* La₄Ga₃Sn (space group Pmm2, #25), cadmium-for-gallium substitution (site 1 of 3), 1 in 12: hybrid DFT (HSE06) average DOS within approximately ±0.4 eV of the Fermi level 0.739 states/eV per atom